DFT results

At the r2SCAN meta-GGA level, an ordered alloy with Be substituting for 1 of 8 Al atoms in aluminium nitride (space group P6$_3$mc, no. 186) (wurtzite phase, neutral Al$_7$BeN$_8$ cell with P3m1 symmetry, under uniaxial tensile stress in the [0001] direction) shows a true stress at 11.2% elongation of 32.2 GPa.
At the RPBE level, Si (space group Fd-3m) (in tension along [211], other stresses relaxed) shows a true stress at 1% elongation of 1.55 GPa, a true stress at 2.5% elongation of 3.81 GPa, a true stress at 5% elongation of 7.39 GPa, a true stress at 7.5% elongation of 10.6 GPa, a true stress at 10% elongation of 13.5 GPa and a true stress at 12.5% elongation of 15.9 GPa.
At the RPBE level, cubic gallium monoarsenide (space group F$\bar{4}$3m, no. 216) (uniaxial tension along [100] superimposed on a constant hydrostatic tensile stress of 2 GPa, other stress components relaxed, stress and strain relative to the hydrostatic state) shows a true stress at 1% elongation of 0.68 GPa, a true stress at 2.5% elongation of 1.72 GPa, a true stress at 5% elongation of 3.48 GPa, a true stress at 7.5% elongation of 5.21 GPa, a true stress at 10% elongation of 6.86 GPa and a true stress at 12.5% elongation of 8.38 GPa.
At the DFT (PBEsol) level, cubic titanium(III) nitride (space group Fm$\bar{3}$m, no. 225) (strained along the (110) plane normal, no lateral cell relaxation) (remark: past the first instability in r2SCAN) shows a true stress at 9% elongation of 37.3 GPa, a true stress at 12% elongation of 44.9 GPa, a true stress at 15% elongation of 50.6 GPa, a true stress at 18% elongation of 54.8 GPa, a true stress at 21% elongation of 57.6 GPa and a true stress at 24% elongation of 59.2 GPa.
According to DFT (PBEsol), cubic iridium (space group Fm$\bar{3}$m, no. 225) (strained along the (100) plane normal, no lateral cell relaxation) (remark: past the first instability in r2SCAN) has a true stress at 12% elongation of 50.7 GPa, a true stress at 15% elongation of 56.0 GPa, a true stress at 18% elongation of 59.1 GPa, a true stress at 21% elongation of 60.5 GPa, a true stress at 24% elongation of 60.7 GPa and a true stress at 27% elongation of 60.1 GPa.
At the DFT (PBEsol) level, cubic cobalt disilicide (space group Fm$\bar{3}$m, no. 225) (C1 (fluorite) structure, fully relaxed tensile deformation in the [111] direction) shows a true stress at 12.5% elongation of 16.9 GPa, a true stress at 15% elongation of 21.2 GPa, a true stress at 17.5% elongation of 25.0 GPa, a true stress at 20% elongation of 28.2 GPa and a true stress at 22.5% elongation of 30.7 GPa.
At the r2SCAN meta-GGA level, hexagonal gallium mononitride (space group P6$_3$mc, no. 186) (hexagonal wurtzite, one-dimensional strain perpendicular to (0001), lateral cell dimensions kept constant) shows a true stress at 1.2% elongation of 4.73 GPa, a true stress at 3% elongation of 11.5 GPa, a true stress at 6% elongation of 21.2 GPa, a true stress at 9% elongation of 28.7 GPa, a true stress at 12% elongation of 33.1 GPa and a true stress at 13% elongation of 33.4 GPa.